formula, case, functional, remark, energy barrier for polarization reversal [meV per formula unit]
"Zn and Zr co-doped wurtzite GaN (16.7% and 16.7% of cation sites, respectively)", "zero stress, one Ga₃₂Zn₈Zr₈N₄₈ SQS supercell, coherent switching path through the planar layered-hexagonal structure", HSE06 on r²SCAN+rVV10 geometries, not checked against measurements, 279.1